First-principles data

| Formula | System | Theory | Remark | ¹⁷O quadrupole coupling constant (C_Q) [MHz] |
|---|---|---|---|---|
| amorphous InGaZnO4 of low density (5.24 g/cm³) | O atom (bonded to 1 In, 1 Ga and 1 Zn; to 1 In, 1 Ga and 2 Zn without the defect; 2.80 Å from the defect) at an O vacancy holding two H (charge 0; as two H on metals; the missing O was bonded to 2 Ga and 2 Zn; nearest metals Ga at 1.8 Å, Zn at 2.1 Å, Ga at 2.7 Å, Zn at 2.7 Å and Zn at 3.6 Å) | HSE06 on r²SCAN geometries | such values missed their lab check; a learned potential made the glass; includes a lasting rearrangement of the glass | 5.11 |